Computed values

[HISS] Cl on O's site in amorphous In-Ga-Zn oxide (In:Ga:Zn = 4:2:3) (remark: a learned potential made the glass; not checked against measurements): standard deviation over sites of the reaction energy of filling the O vacancy (from ½Cl2, charge 0 when empty and +1 when filled, Fermi level at the conduction band minimum) = 0.23 eV, standard deviation over sites of the reaction energy of filling the O vacancy (from ½Cl2, charge +2 when empty and +1 when filled, Fermi level at the conduction band minimum) = 0.58 eV
[HSE06] Cl on O's site in amorphous In-Ga-Zn oxide (In:Ga:Zn = 1:1:2) (remark: a learned potential made the glass; not checked against measurements): standard deviation over sites of the reaction energy of filling the O vacancy (from ½Cl2, charge +2 when empty and +1 when filled, Fermi level at the conduction band minimum) = 0.82 eV
[HSE06 (relaxed in HSE06)] F on O's site in amorphous In-Zn oxide (In:Zn = 1:5) (remark: a learned potential made the glass; not checked against measurements; the sites that gave a value needn't be typical): standard deviation over sites of the reaction energy of filling the O vacancy (from ½F2, charge 0 when empty and +1 when filled, Fermi level at the conduction band minimum) = 0.34 eV, standard deviation over sites of the reaction energy of filling the O vacancy (from ½F2, charge +2 when empty and +1 when filled, Fermi level at the conduction band minimum) = 0.34 eV